{"formula": "La3AlC", "sg": "Pm-3m", "case": "+3% biaxial strain in the (001) plane", "xc": "PET-MAD-S 1.6 (machine-learned potential)", "V/N [Å³/atom]": 29.0}
{"formula": "Si3GeO8", "sg": "Pmmm", "case": "+1% uniaxial strain along [100]", "xc": "r2SCAN meta-GGA", "longest O–neighbour distance in the first coordination sphere [angstrom]": 1.881, "average lateral strain [%]": -0.300}
{"formula": "Ag1 Al6 Mo1 Ti1", "sg": "P2", "case": "under 7.5 GPa pressure", "xc": "r2SCAN meta-GGA", "density of electronic states g(E) within roughly 0.2 eV on either side of the Fermi level [states/eV per atom]": 0.579}
{"formula": "Cu1 O6 Sb1 Sr2", "sg": "Fm3̄m", "xc": "MACE-MPA-0 (machine-learned potential)", "V/N [Å³/atom]": 12.8}